Computed values

CaTl2I4 (space group C2/m, No. 12)
functional: HSE
calculated energy gap: 3.14 eV

B3NPAs (010) (space group Cm, No. 8), film thickness 4.4 Å
functional: HSE
calculated energy gap: 0.78 eV

Sc2GaSn3 (101) (space group I4_1/amd, No. 141), film thickness 8.2 Å
functional: r²SCAN+D3(BJ)
calculated energy gap: 0.00 eV

Ge2BiSb3Se8 (space group Pm, No. 6)
functional: HSE03
calculated energy gap: 0.34 eV

K2BeO2 (010) (space group P2_1/c, No. 14), film thickness 5.7 Å
functional: HLE16
calculated energy gap: 2.36 eV

Ge2Mg2Se2STe (space group Cm, No. 8)
functional: B3LYP
calculated energy gap: 1.63 eV

Y4TeSSe4 (space group Cm, No. 8)
functional: GW (G0W0@r²SCAN)
calculated energy gap: 2.33 eV

Y3NiGa3Sn2 (10-10) (space group P-62m, No. 189), film thickness 18.7 Å
functional: HSE
calculated energy gap: 0.00 eV

Co2Pt2Cu3 (001) (space group C2/m, No. 12), film thickness 11.9 Å
functional: PBEsol+DMFT
calculated energy gap: 0.00 eV

B19 MoRh (space group Pmma), (001) surface, 19.1 Å film
functional: optB88-vdW
calculated energy gap: 0.00 eV
measured: bulk MoRh (phase not stated): band gap 0 eV (a metal, no gap)

B2PSb (space group R3m), (11-20) surface, 3.5 Å film
functional: HSE
calculated energy gap: 1.91 eV

TaNb2C3 (100) (space group P4/nmm, No. 129), film thickness 9.4 Å
functional: HISS+SOC
calculated energy gap: 0.00 eV

GaAlSe3 (space group Cmc21)
functional: HSE06+D3
calculated energy gap: 2.73 eV

NaScTiSnO6 (space group R3, No. 146)
functional: HSE
calculated energy gap: 5.05 eV

Mg2Sc2Zr, (001) thin film, with a thickness of about 11 Å, orientation given in the ordered crystal's own axes
functional: GGA-PBEsol
calculated energy gap: 0.00 eV

Sc4PTeS2 (space group Imma, No. 74)
functional: r²SCAN
calculated energy gap: 0.00 eV